{"compound": "OH⁻-induced Ge–Ge cleavage of GeH2(GeH3)-GeH3 in water (cluster model for Ge)", "system": "without additional explicit water molecules, etchant 1 mol L⁻¹, associative route", "method": "ωB97M-V/SMD//B3LYP-D4", "remark": "this method missed its lab check; with so few waters the barrier may be far off; ωB97M-V's barriers for Ge and SiGe are far above those from measured etch rates", "largest free energy barrier at 25 °C measured from the reactants or any preceding minimum [kJ/mol]": 72.3, "log10 of the Eyring rate constant per bond (s⁻¹) at 25 °C and 1 M etchant": 0.1, "log_10 of the per-bond second-order Eyring rate constant (M⁻¹ s⁻¹) at 25 °C in the dilute limit": 0.1}
{"compound": "In–O bond rupture upon HF2⁻ attack on the In-silicate model compound In(OH)2(H2O)-OSi(OH)3 in aqueous media", "system": "3 additional explicit H₂O, etchant at 1 mol L⁻¹, path starting with binding of the new group at the metal center", "method": "LC-ωPBE-D3(BJ)/SMD//B3LYP-D4", "remark": "this method missed its lab check; the metal has fewer neighbors than in many solids, so may react far more easily than its film; the metal may hold too few waters; ωB97M-V's barriers on metals are below measured ones; forms with a further bridge, which can be much lower, were left out", "largest free energy barrier at 25 °C measured from the reactants or any preceding minimum [kJ/mol]": 34.9, "log10 of the Eyring rate constant per bond (s⁻¹) at 25 °C and 1 M etchant": 6.7}
{"compound": "Si–H bond-breaking reaction of the model silicon cluster SiH(SiH3)(OH)-H with water in the aqueous phase", "system": "associative mechanism, in pure water, 3 extra water molecules treated explicitly", "method": "r²SCAN-D4/SMD//B3LYP-D4", "remark": "this method missed its lab check", "largest free energy barrier at 25 °C measured from the reactants or any preceding minimum [kJ/mol]": 80.1, "lg(k/s⁻¹) per bond from Eyring theory in pure H2O at 25 °C": -1.2}
{"compound": "aqueous cleavage of the Si-H bond of SiF3-H by F⁻ with NH4⁺", "system": "associative reaction path, 1 M etchant as a preformed complex, 3 added explicit waters", "method": "LC-ωPBE-D3(BJ)/SMD//B3LYP-D4", "remark": "this method missed its lab check", "largest free energy barrier at 25 °C measured from the reactants or any preceding minimum [kJ/mol]": 61.7, "per-bond log10 TST rate (rate in s⁻¹) for 1 M preassociated etchant at T = 25 °C": 2.0}
{"compound": "Hf–O bond cleavage in HfF3-OHf(OH)3 (a cluster model of HfO2) by HF together with H3O⁺ in aqueous solution", "system": "extra explicit H2O: 3, etchant: 1 mol/L, preassociated, pathway: metal binds incoming ligand first", "method": "LC-ωPBE-D3(BJ)/SMD//B3LYP-D4", "remark": "this method missed its lab check; the metal has fewer neighbors than in many solids, so may react far more easily than its film; the metal may hold too few waters; ωB97M-V's barriers on metals are below measured ones; forms with a further bridge, which can be much lower, were left out", "largest free energy barrier at 25 °C measured from the reactants or any preceding minimum [kJ/mol]": 48.1, "per-bond log10 TST rate (rate in s⁻¹) for 1 M preassociated etchant at T = 25 °C": 4.4}
{"compound": "aqueous Si–O cleavage of Si(OH)2F-OH by the H3PO4/H3O⁺ pair", "system": "associative reaction path, 1 M etchant as a preformed complex, 3 added explicit waters", "method": "LC-ωPBE-D3(BJ)/SMD//B3LYP-D4", "remark": "this method missed its lab check", "largest free energy barrier at 25 °C measured from the reactants or any preceding minimum [kJ/mol]": 49.4, "per-bond log10 TST rate (rate in s⁻¹) for 1 M preassociated etchant at T = 25 °C": 4.1}
{"compound": "aqueous cleavage of the Ti-N bond of Ti(OH)3-NHTi(OH)3 (a cluster model of the oxidised surface of a nitride of Ti) by two HF", "system": "extra explicit H2O: 3, etchant: 1 mol/L, preassociated, pathway: metal binds incoming ligand first", "method": "r²SCAN-D4/SMD//B3LYP-D4", "remark": "this method missed its lab check; the metal has fewer neighbors than in many solids, so may react far more easily than its film; the metal may hold too few waters; ωB97M-V's barriers on metals are below measured ones; forms with a further bridge, which can be much lower, were left out", "largest free energy barrier at 25 °C measured from the reactants or any preceding minimum [kJ/mol]": 31.8, "per-bond log10 TST rate (rate in s⁻¹) for 1 M preassociated etchant at T = 25 °C": 7.2}
{"compound": "GeH(SiH3)2-H + H2O2 + HCl in water, oxidation at the Ge-H bond (cluster model of SiGe)", "system": "3 extra waters included explicitly, relative to the preassociated etchant at 1 M, single-step oxidation path", "method": "LC-ωPBE-D3(BJ)/SMD//B3LYP-D4", "remark": "this method missed its lab check; B3LYP-D4 and ωB97M-V disagree, so the saddle may be misplaced; ωB97M-V's barriers for Ge and SiGe are far above those from measured etch rates", "largest free energy barrier at 25 °C measured from the reactants or any preceding minimum [kJ/mol]": 149.6, "per-bond log10 TST rate (rate in s⁻¹) for 1 M preassociated etchant at T = 25 °C": -13.4}
{"compound": "cleavage of the Ti–O bond by HF in water for the Ti(OH)3-OTi(OH)3 cluster model of TiO2", "system": "4 additional explicit H₂O, etchant at 1 mol L⁻¹, path starting with binding of the new group at the metal center", "method": "LC-ωPBE-D3(BJ)/SMD//B3LYP-D4", "remark": "this method missed its lab check; the metal has fewer neighbors than in many solids, so may react far more easily than its film; the metal may hold too few waters; ωB97M-V's barriers on metals are below measured ones; forms with a further bridge, which can be much lower, were left out", "largest free energy barrier at 25 °C measured from the reactants or any preceding minimum [kJ/mol]": 32.6, "log10 of the Eyring rate constant per bond (s⁻¹) at 25 °C and 1 M etchant": 7.1}
{"compound": "the aqueous cleavage of the Si-N bond of Si(NH2)2(OH)-N(SiH3)2 (a cluster model of silicon nitride) by HO2⁻ (keeping its O-O bond)", "system": "3 further explicit waters, etchant at 1 mol/L, associative path", "method": "r²SCAN-D4/SMD//B3LYP-D4", "remark": "this method missed its lab check; ωB97M-V's Si-N barriers are far below those from measured etch rates", "largest free energy barrier at 25 °C measured from the reactants or any preceding minimum [kJ/mol]": 56.3, "log10 of the Eyring rate constant per bond (s⁻¹) at 25 °C and 1 M etchant": 2.9}
{"compound": "H3PO4-mediated Ge–Si bond hydrolysis in GeH2(OH)–SiH3 (SiGe cluster model) in water", "system": "with 3 extra water molecules treated explicitly, 1 mol L⁻¹ etchant, direct pathway involving no adduct", "method": "ωB97M-V/C-PCM//B3LYP-D4", "remark": "this method missed its lab check; ωB97M-V's barriers for Ge and SiGe are far above those from measured etch rates", "largest free energy barrier at 25 °C measured from the reactants or any preceding minimum [kJ/mol]": 188.3, "log10 of the Eyring rate constant per bond (s⁻¹) at 25 °C and 1 M etchant": -20.2}
{"compound": "Ge-N bond-breaking reaction in wet etching of an oxidized germanium nitride surface (modeled as the cluster GeF3-NHGe(OH)3) by aqueous HF2⁻", "system": "with 3 extra explicit water molecules and 1 M etchant, via an associative route", "method": "LC-ωPBE-D3(BJ)/SMD//B3LYP-D4", "remark": "this method missed its lab check", "largest free energy barrier at 25 °C measured from the reactants or any preceding minimum [kJ/mol]": 51.0, "log10 of the Eyring rate constant per bond (s⁻¹) at 25 °C and 1 M etchant": 3.9}